{"compound": "In3GaTe2Se2", "space_group": "P3m1", "system": "+1% uniaxial strain along [1-100]", "method": "HSE03", "theoretical E_gap [eV]": 0.60}
{"compound": "Mg2TiSiO6", "space_group": "R3", "method": "DFT-HSE06", "theoretical E_gap [eV]": 5.12}